Simulation summary

crystal  symmetry  case  method  remark  result
clean InP(001)-2×4 with mixed dimers  -  neutral Cd atom on In's site, 2.77 nm² cell  RPBE//r2SCAN+rVV10  r2SCAN+rVV10 missed its lab check  total-energy difference E_surface layer − E_6th layer -0.50 eV; segregation energy from the sixth atomic layer to the second atomic layer (a fourfold site next to one cation) (negative if favourable) -0.24 eV; segregation energy from the sixth atomic layer to the second atomic layer (a fourfold site next to two cations) (negative if favourable) -0.33 eV; segregation energy from the sixth atomic layer to the second atomic layer (a threefold site next to one cation) (negative if favourable) -0.56 eV; fourth-layer segregation energy, referenced to the sixth layer, negative if favourable -0.21 eV
amorphous In-Ga-Zn oxide (In:Ga:Zn = 2:1:1)  -  O atom (neighbours Ga at 1.79 Å (which has 4 O), Ga at 1.89 Å (5 O), In at 2.13 Å (6 O); 3.44 Å from the defect) at an O vacancy holding two H (charge 0; as two H on metals; the missing O was bonded to 1 In, 2 Ga and 1 Zn; nearest metals Ga at 1.7 Å, Zn at 1.8 Å, In at 2.2 Å, Ga at 3.1 Å and In at 3.7 Å)  r2SCAN  such values missed their lab check; a learned potential made the glass  ¹⁷O NMR quadrupolar coupling parameter C_Q 4.50 MHz; ηQ 0.38
γ-InSe (R3m) with Br on 3.12% of the Se sites (5.3×10²⁰ cm⁻³)  -  bulk layered crystal, periodic array of neutral dopants, site beside 3 In (in its layer's upper half, along z), at the undoped r2SCAN+rVV10 lattice, site symmetry 3m  r2SCAN on r2SCAN+rVV10 geometries  the same calculation in HSE06 missed its lab check; another form is close in energy, and other methods may prefer it  spin–orbit coupling (SOC) correction to the optical mass for rigid-band filling of the pure host to the same electron density 1 %
zincblende GaAs  -  Si-Sn pair (Si_{As}–Sn_{Ga}), charge 0, atom: As with 3 Ga at 2.45 to 2.47 Å and 1 Sn at 2.61 Å, 2.6 Å from the defect  HSE06 ΔSCF on r2SCAN geometries  such values missed their lab check; one k-point can split like atoms by about 0.3 eV  As 3d binding energy shift with respect to the pristine bulk 0.17 eV
antiparallel bilayer of CdI2-type ZnBr2 on HfSe2 in AbC CbA stacking  -  sites lettered from the bottom, anions in capitals, strained to a common lattice  optB86b-vdW  not checked against measurements  potential step ΔV (upper minus lower vacuum) 105.1 mV
diamond cubic Si  Fd-3m  Au on Si's site next to N on Si's site, net spin 2 μB at charge 0 and 1 μB at charge -1  DD-r2SCAN  the spin is unsure  E(0/-1) - E_VBM 0.73 eV; E_CBM - E(0/-1) 0.42 eV
4H-SiC  P6₃mc, #186  F-vacancy pair (F_{C}–Vac_{C}), on the hexagonal site of C and the quasi-cubic site of C, net spin 1 μB at charge +2 and 0 μB at charge +1, in a metastable form at charge +2  DD-r2SCAN  it has rearranged away from the named sites  offset ΔQ of the potential energy curve minima for charge states +2 and +1 2.03 amu^½ Å; largest atomic displacement between the +2 and +1 charge states 0.23 Å
hydroxylated wurtzite ZnO(10-10), with 3.0 terminal OH, 3.0 bridging OH and 3.0 H2O per nm²  -  reaction O-H* + MoO2Cl2 → O-MoO2Cl* + HCl (first ligand exchange), 1.34 nm² cell  HSE06-D3(BJ)//r2SCAN+rVV10  -  calculated band gap of the thin slab before the reaction step (surface states included) 3.11 eV; slab HOMO energy vs. vacuum before reaction -6.80 eV; vacuum-aligned lowest empty level of the slab before the surface reaction -3.69 eV
2H-stacked WSe₂ (P63/mmc) in which fluorine substitutes for 1% of the selenium atoms (impurity density 3.2×10²⁰ cm⁻³)  -  bulk layered crystal, periodic array of neutral dopants, at the undoped r2SCAN+rVV10 lattice, site symmetry m, no spin-orbit coupling  r2SCAN on r2SCAN+rVV10 geometries  not checked against measurements; another form is close in energy, and other methods may prefer it; other states lie between the host-like edges  calculated change in Eg with doping (host-like valence edge to host-like conduction edge) 0.003 eV
InGaZnO₄ in the amorphous phase  -  O atom (bonded to 2 In and 1 Ga; 2.87 Å from the defect) at an O vacancy with one H 2.3 Å away (charge -1; as H on metal; the missing O was bonded to 1 In and 2 Ga; the metals nearest to the vacant site are Ga at 1.5 Å, Zn at 1.6 Å, Zn at 2.3 Å, Ga at 2.5 Å and Ga at 3.0 Å)  r2SCAN  such values missed their lab check; a learned potential made the glass; metals trap two of the electrons, and in HSE06 such forms are almost never as stable as charge +1  ¹⁷O NMR quadrupolar coupling parameter C_Q 5.70 MHz; ηQ 0.58
m-ZrO₂  -  Ba on the Zr site, net spin 1 μB at charge -1 and 0 μB at charge -2  HISS  one charge is never the lowest (negative U); such values missed their lab check  vertical emission energy for recombination of a conduction band electron with the defect in charge state -1 2.42 eV; vertical excitation energy from the defect level to the CBM, initial charge state -2 5.66 eV
iodine loss from adsorbed SiH₂I₂ (SiH₂I₂* → SiH₂I* + I*) on the Si-terminated C54-TiSi₂(111) slab carrying 10.3 preadsorbed CH₃/nm²  -  1.36 nm² cell  harmonic transition-state theory on RPBE//rev-vdW-DF2  the surface itself rearranges; the layer rearranges into a lower form than its reference; the layer has a lower arrangement that the search missed; counts from the reactant's rearranged layer; may include a further rebuilding of the surface; the barrier may be too low, as DFT didn't follow the whole path; the reactant is unbound in this method, so this means little  lg(k_fwd/s⁻¹) at 200 °C -6.5; lg(k_fwd/s⁻¹) at 300 °C -2.9; lg(k_fwd/s⁻¹) at 400 °C -0.4
[Y(C₂H₇O₇P₂)(H₂O)₆]²⁺ in aqueous solution  -  square antiprismatic, singlet, ligand bound by 2 phosphoryl O, protonated at alcohol O and phosphoryl O ×3; ligand, in any protonation state: 1-hydroxyethane-1,1-diphosphonate  ωB97M-V/SMD//B3LYP-D4 with no outer waters  -  intrinsic atomic orbital (IAO) charge of the Y atom 1.43 e; IAO group charge of 1-hydroxyethane-1,1-bisphosphonate -0.39 e; mean IAO partial charge on the H₂O ligands 0.16 e; IAO partial charge of the most positively charged hydrogen atom 0.452 e
N vacancy in the near-interface region of Si₃N₄ on polar-face GaN  -  1.4 Å into the GaN from interface 1, the Ga face, (0001), of GaN against Si3N4  r2SCAN  one site in one model; the defect moves or rebonds away from this site; the same calculation in HSE06 missed its lab check  E(+1/-1) − EV, with EV of GaN 1.98 eV
vertical stack of monolayer PtSe₂ (top) and polar monolayer CuBiP₂S₆ (bottom)  -  √3×√3 on 1×1 cells, rotated by 30°, the polar layer strained to fit, the polar layer's dipole towards PtSe2, which lies on its side with the Cu  optB86b-vdW  not checked against measurements; sensitive to the choice of valence shells  interlayer BE 21.76 meV Å⁻²; d_int (distance between the layers' facing atomic planes) 2.900 Å
amorphous In-Ga-Zn-O (In:Ga:Zn = 5:1:3)  -  O atom (bonded to 3 In; 2.71 Å from the defect) at an O vacancy holding two H (charge 0; as two H on metals; the missing O was bonded to 2 In and 2 Zn; nearest metals In at 2.1 Å, Zn at 2.3 Å, In at 2.4 Å, Zn at 2.6 Å and Zn at 3.7 Å)  r2SCAN  not checked against measurements; a learned potential made the glass; with the core hole its sign may differ  initial-state oxygen 1s core-electron binding energy minus its mean value in the film without defects -0.61 eV; initial-state ΔBE(O 1s) vs. the same atom without the defect -0.08 eV
O at a subsurface interstitial site of the Co/Si-terminated CoSi(100) surface  -  the most weakly bound atom of an adsorbed layer of 5.1 O atoms/nm² (4 per cell), with the others left on the surface, most stable site up to 2.15 Å deep  BEEF-vdW on rescaled rev-vdW-DF2 geometries  the same calculation in rev-vdW-DF2 missed its lab check on pure metals  energy relative to adsorbed O 1.73 eV
amorphous In-Ga-Zn oxide (In:Ga:Zn = 5:1:6)  -  Zn atom (bonded to 4 O; 3.09 Å from the defect) at an O vacancy holding one H (charge +1; as H on metal; the missing O was bonded to 1 In and 2 Zn; nearest metals Zn at 1.9 Å, Zn at 2.0 Å, In at 2.3 Å, Zn at 2.8 Å and Zn at 3.1 Å)  r2SCAN  not checked against measurements; a learned potential made the glass; includes a lasting rearrangement of the glass; without the cell's charged background, about 0.2 eV higher per unit of positive charge; with the core hole its sign may differ  initial-state zinc 1s core-electron binding energy minus its mean value in the film without defects 0.20 eV; initial-state ΔBE(Zn 1s) vs. the same atom without the defect -0.07 eV
CO adsorbed on the Al(CH₃)-precovered (4.0 nm⁻²), Al/Rh-terminated RhAl(110) surface  -  1.01 nm² cell  r2SCAN+rVV10//rev-vdW-DF2  the same calculation in rev-vdW-DF2 missed its lab check on clean surfaces  chemisorption or physisorption energy (negative if bound) -2.05 eV; adsorption energy difference from the bare surface (positive if weaker) 0.02 eV
aqueous conversion of [Sn(C6H5O2)(H2O)2]⁺ (distorted seesaw, singlet, ligand bound by 1 phenolic O and 1 phenolic OH, protonated at coordinated phenolic O) to [Sn(C6H5O2)(H2O)3]⁺ (seesaw, singlet, ligand bound by 1 phenolic O, protonated at phenolic O)  -  balanced by liquid water; ligand, in any protonation state: catecholate  PBE0-D3(BJ)/SMD//B3LYP-D4 with no outer waters  not checked against measurements  standard free energy change ΔG° at 25 °C 18.5 kJ/mol
amorphous Ga-Zn mixed oxide with a molar Ga-to-Zn ratio of 1:1  -  O atom (bonded to 3 Ga; 3.65 Å from the defect) at interstitial H (charge +1; as a hydroxyl; nearest metals Zn at 2.3 Å, Ga at 2.3 Å, Zn at 2.4 Å, Ga at 2.6 Å and Ga at 2.6 Å)  LAK on r2SCAN geometries  such values missed their lab check; a learned potential made the glass  ¹⁷O NMR quadrupolar coupling parameter C_Q 5.74 MHz
ligand-dissociation step Al(acac)(CH₃)* → Al(acac)* + CH₃* over Rh(100)  -  acac: acetylacetonate  rev-vdW-DF2  this method puts whole depositions too far uphill  ΔEr (each adsorbed species calculated separately) 0.27 eV
[B(OH)₃-OSiH₃]⁻ B-O bond cleaved by HF in water (cluster model of borosilicate glass)  -  3 further explicit waters, etchant at 1 mol/L, dissociative path  LC-ωPBE-D3(BJ)/SMD//B3LYP-D4  this method missed its lab check  Gibbs free energy barrier at 25 °C (largest rise from the reactants or any preceding minimum) 36.7 kJ/mol; base-10 logarithm of the per-bond Eyring rate in s⁻¹ at 25 °C and an etchant concentration of 1 mol L⁻¹ 6.4
SnS-type single-layer PbSnSSe (top sublayer Sn + S, bottom sublayer Pb + Se)  -  in a form with the polar displacement turned along the zigzag axis, on the polar form's lattice  LDA  not checked against measurements  energy measured from that of the polar phase 15.54 meV per 4-atom cell